Computed values

According to PBEsol, tetragonal Rb2CsScF6 [I4/m, tetragonal] (-2.4% biaxial strain in the (110) plane) has a ΔE vs. the undeformed cell of 6.066 meV atom⁻¹ and an average in-plane normal stress (+ tensile, − compressive) of -1.824 GPa. At the rev-vdW-DF2 level, ZrTiS3Se [P3m1] (+5.4% shear strain between [1-100] and [0001]) shows a ΔE vs. the undeformed cell of 2.560 meV atom⁻¹ and a stress in shear of 0.739 GPa. At the non-SCC DFTB (tight binding) level, 24R-SiC (+2.4% uniaxial strain along [1-100], other dimensions held) shows a ΔE vs. the undeformed cell of 7.819 meV atom⁻¹ and a uniaxial stress σ (positive in tension) of 9.181 GPa. At the SevenNet-l3i5 (machine-learned potential) level, WMoO6 [I4/mmm] (-1.5% biaxial strain in the (100) plane) shows a ΔE vs. the undeformed cell of 7.974 meV atom⁻¹ and an average in-plane normal stress (+ tensile, − compressive) of -6.060 GPa.